{"formula": "the aqueous cleavage of the Hf-O bond of Hf(OH)3-OAl(OH)2(H2O) (a cluster model of doped or mixed HfO2) by HCl", "case": "3 further explicit waters, etchant at 1 mol/L, its parts already together, a path on which the metal first binds the new group", "xc": "LC-ωPBE-D3(BJ)/SMD//B3LYP-D4", "remark": "this method missed its lab check; includes the metal's uptake of water; the metal may hold too few waters; forms with a further bridge, which can be much lower, were left out", "ΔG of the reactant complex vs. separated reactants (25 °C) [kJ/mol]": -99.7, "free energy of the Hf–Cl bond-forming transition state TS1 relative to the isolated reactants at 25 °C [kJ/mol]": -65.6, "Gibbs energy with respect to the infinitely separated reactants of the intermediate with the bond intact and a new group other than water coordinated to the metal at 25 °C [kJ/mol]": -108.0, "Gibbs energy at 25 °C of the second transition state, where the hafnium–oxygen bond breaks, referenced to infinitely separated reactants [kJ/mol]": -47.3, "Gibbs free energy of the product complex relative to the separated reactants at 25 °C [kJ/mol]": -97.8}